Calculated properties

| Compound | Space group | Functional | Result |
|---|---|---|---|
| potassium aurate | Pmmm | r2SCAN | Bader volume averaged over K sites 17.1 Å³; Bader volume averaged over Au sites 19.0 Å³; Bader volume averaged over O sites 13.7 Å³ |
| YMg3Ir | P21/m | r2SCAN | Bader volume averaged over Y sites 17.2 Å³; Bader volume averaged over Mg sites 15.1 Å³; Bader volume averaged over Ir sites 47.0 Å³ |
| Al2Ca2MgO12Si3 | P-1 | r2SCAN | Bader volume averaged over Ca sites 11.4 Å³; Bader volume averaged over Mg sites 4.5 Å³; Bader volume averaged over Al sites 3.4 Å³; Bader volume averaged over Si sites 2.8 Å³; Bader volume averaged over O sites 14.4 Å³ |
| I4SSb4Se3 | Pm | r2SCAN+rVV10 | Bader volume averaged over Sb sites 24.0 Å³; Bader volume averaged over Se sites 29.3 Å³; Bader volume averaged over S sites 26.8 Å³; Bader volume averaged over I sites 41.9 Å³ |
| AgBaS3Y | Cmcm | r2SCAN | Bader volume averaged over Ag sites 19.0 Å³; Bader volume averaged over Ba sites 26.4 Å³; Bader volume averaged over Y sites 14.5 Å³; Bader volume averaged over S sites 28.9 Å³ |
| Fe3Ga4Zr2 | Fmmm | r2SCAN | Bader volume averaged over Zr sites 14.8 Å³; Bader volume averaged over Fe sites 13.8 Å³; Bader volume averaged over Ga sites 16.6 Å³ |
| FeLaN4Zr2 | Cmcm | r2SCAN | Bader volume averaged over La sites 18.2 Å³; Bader volume averaged over Fe sites 9.5 Å³; Bader volume averaged over Zr sites 11.3 Å³; Bader volume averaged over N sites 13.2 Å³ |
| AsPd6Sb2 | P-62m | r2SCAN | Bader volume averaged over Pd sites 16.6 Å³; Bader volume averaged over Sb sites 17.9 Å³; Bader volume averaged over As sites 15.0 Å³ |
| Ag4Au2Sr | Cmmm | r2SCAN | Bader volume averaged over Sr sites 18.8 Å³; Bader volume averaged over Ag sites 18.9 Å³; Bader volume averaged over Au sites 26.4 Å³ |
| HgKSbSe3 | P21/m | r2SCAN+rVV10 | Bader volume averaged over K sites 21.5 Å³; Bader volume averaged over Hg sites 24.3 Å³; Bader volume averaged over Sb sites 23.1 Å³; Bader volume averaged over Se sites 35.3 Å³ |
| FeNbSn | F-43m | r2SCAN | Bader volume averaged over Nb sites 16.7 Å³; Bader volume averaged over Fe sites 15.5 Å³; Bader volume averaged over Sn sites 22.8 Å³ |
| Br3CaO4Sb3 | I4mm | r2SCAN+rVV10 | Bader volume averaged over Ca sites 12.2 Å³; Bader volume averaged over Sb sites 17.9 Å³; Bader volume averaged over O sites 12.5 Å³; Bader volume averaged over Br sites 31.4 Å³ |